Calculated properties

We ran DFT-PBE on Lu3O4Br (Cmcm) and found that its ΔH_f is -3.25 eV atom⁻¹. When KGd3S5 (Cmcm) is calculated with DFT-PBE, the cell volume per atom is 26.3 A^3/atom. We ran DFT-r2SCAN on CsOCN (Ima2) and found that its crystal density is 3.40 g/cc, its energy above the lowest-energy combination of other phases is -26 meV atom⁻¹ and its crystal binding energy relative to isolated atoms is 5.07 eV atom⁻¹. We ran DFT-r2SCAN on Sc2SeS2 (Immm) and found that its ΔH_f is -2.11 eV atom⁻¹.